Calculated properties

[r2SCAN+rVV10] hydroxyl-covered m-HfO2(-111) with terminal OH at 2.3/nm², bridging OH at 2.3/nm² and H2O at 2.3/nm², Cl atom (in Cl4Si2; bonded to Si; one of 4 alike) of reacted Si2Cl6 (split into Cl4Si2 (on O) and 2 × Cl (on Hf)), coverage 0.76 × 10¹⁴ cm⁻² (remark: other products may be lower): Cl–Si bond length = 2.05 Å, height z (z = 0 at the top heavy atom of the adsorbate-free surface) = 3.5 Å